Within r²SCAN molecular dynamics, one impact of a neutral 15 eV He atom on bare W(100) (incident along the normal, on a line that passes 0.70 Å from W at the top and 1.57 Å from W 1.5 Å below the top, slab at 0 K, depths below the host's highest atom, negative above it) (remark: one trajectory, not a mean) is found to have a depth z of the projectile 0.5 fs into the simulation of -3.42 angstrom, a depth z of the projectile 2.9 fs into the simulation of -2.77 angstrom, a depth z of the projectile 5.3 fs into the simulation of -2.12 angstrom, a depth z of the projectile 7.8 fs into the simulation of -1.47 angstrom, a depth z of the projectile 11.1 fs into the simulation of -0.83 angstrom and a depth z of the projectile 14 fs into the simulation of -0.78 angstrom. Within r²SCAN molecular dynamics, one impact of a neutral 15 eV Ar atom on Si(100)-(2×1), with one Cl on each dimer atom (incident along the normal, aimed at a point 0.1 Å from the highest Si atom, on a line that passes 0.75 Å from Cl 1.9 Å above the top and 0.10 Å from Si at the top, slab at 0 K, depths below the host's highest atom, negative above it) (remark: one trajectory, not a mean) is found to have a depth z of the projectile 1.3 fs into the simulation of -5.53 angstrom, a depth z of the projectile 8.9 fs into the simulation of -4.88 angstrom, a depth z of the projectile 16.6 fs into the simulation of -4.23 angstrom, a depth z of the projectile 25.1 fs into the simulation of -3.59 angstrom, a depth z of the projectile 29.3 fs into the simulation of -3.35 angstrom and a depth z of the projectile 38.8 fs into the simulation of -3.04 angstrom. One impact of a neutral 5 eV Ar atom on (0001) graphite surface (incident at 60° from the normal, on a line that passes 1.74 Å from C at the top and 1.03 Å from C at the top, slab at 0 K, depths below the host's highest atom, negative above it) was studied in r²SCAN molecular dynamics (remark: one trajectory, not a mean), where its depth z of the projectile 1.3 fs into the simulation equals -3.47 angstrom, its depth z of the projectile 15.6 fs into the simulation equals -3.11 angstrom, its depth z of the projectile 28.6 fs into the simulation equals -2.80 angstrom, its depth z of the projectile 41.6 fs into the simulation equals -2.52 angstrom, its depth z of the projectile 57.2 fs into the simulation equals -2.30 angstrom and its depth z of the projectile 72.8 fs into the simulation equals -2.26 angstrom. One impact of a neutral 14.3 eV Xe atom on clean Pt(111) (incident at 45° from the normal, on a line that passes 1.63 Å from Pt at the top and 1.95 Å from Pt at the top, slab at 0 K, depths below the host's highest atom, negative above it) was studied in r²SCAN molecular dynamics (remark: one trajectory, not a mean), where its depth z of the projectile 89.2 fs into the simulation equals -1.69 angstrom, its depth z of the projectile 96.3 fs into the simulation equals -1.57 angstrom, its depth z of the projectile 128.4 fs into the simulation equals -1.61 angstrom, its depth z of the projectile 171.5 fs into the simulation equals -2.52 angstrom, its depth z of the projectile 213.3 fs into the simulation equals -3.52 angstrom and its depth z of the projectile 255.2 fs into the simulation equals -4.51 angstrom.